Simulation summary

DFT (PBEsol) predicts that a Zr3HfCN3(110) slab [#99] (9.1 Å film) has a density of states within about 0.2 eV of the Fermi energy of 0.310 states/eV per atom. DFT (PBEsol) predicts that the (001) facet of valentinite (Sb2O3) (8.1 Å film) has an EA of 3.64 eV. r2SCAN meta-GGA predicts that a CdPb3S2Se2(11-20) slab [#166] (8.3 Å film) has an EA of 3.28 eV. HSE06 hybrid DFT predicts that a TiCaN2(100) slab [#59] (7.2 Å film) has an EA of 1.44 eV. DFT (PBEsol) predicts that Bi2AgPtO6 [#146] has a unit-cell edge length a of 5.759 Å and a c-axis lattice parameter of 15.07 Å. r2SCAN meta-GGA predicts that the (100) surface of ScMo5 [C2/m] (19.1 Å film) has a mean NN distance of 2.641 Å, a slab thickness d between the centres of the outermost atoms of 17.71 Å and a separation of the closest pair of atoms of 2.261 Å. r2SCAN meta-GGA gives the (11-20) surface of CoPt2Cu [R3m] (5.3 Å film) a density of states within about 0.2 eV of the Fermi energy of 0.722 states/eV per atom, a spin polarization ratio near the Fermi energy of -42.06 % and a maximum spin magnetic moment on a single atom of 2.213 μ_B. MS1 predicts that a Zn2Mg2Se3Te(010) slab [#8] (4.2 Å film) has an EA of 2.93 eV. rVV10 predicts that a neutral Se vacancy (site 1 of 3) in PdNb2Se6 [C2/m] (45-atom cell, from the pure elements) has an energy of formation of 2.28 eV. GW (G₀W₀@r2SCAN) gives a neutral Se vacancy defect (site 1 of 2) in ordered ZnSe0.75Te0.25 [#25] (32-atom cell) a theoretical widest gap in the density of states around EF of 2.582 eV and a theoretical E_LUMO − E_HOMO of 2.582 eV. r2SCAN+SOC gives a SnAgBaNaSe4(100) slab [#82] (14.8 Å film) a surface energy of 0.28 J m-2. HSE06 hybrid DFT gives a thin film exposing the (100) face of NiNbAs (about 9 Å thick, with Ge for the outermost As) an electron work function of 4.81 eV. HSE06 hybrid DFT predicts that a neutral In vacancy defect (site 5 of 5) in GaIn5P5As [#25] (24-atom cell) has a theoretical widest gap in the density of states around EF of 0.696 eV and a theoretical E_LUMO − E_HOMO of 0.000 eV. SevenNet-0 (machine-learned potential) gives a neutral Si antisite on the Au site in Au2TbSi2 [#139] (25-atom cell, from the pure elements) an energy of formation of 1.15 eV. r2SCAN meta-GGA predicts that Cd-site Ga in ZnCdMg2S4 [#121] (1 in 4) has a unit-cell edge length a of 5.672 Å, a c-axis lattice parameter of 11.15 Å, an average distance from the dopant site to its 4 nearest neighbors of 2.491 Å and a volumetric strain based on volume per atom of -0.231 %. r2SCAN meta-GGA gives an ordered HgS0.6Se0.4(100) slab [#5] (9.5 Å film) (remark: doubtful: it includes the strain energy of another functional's geometry) a surface energy of 0.27 J m-2.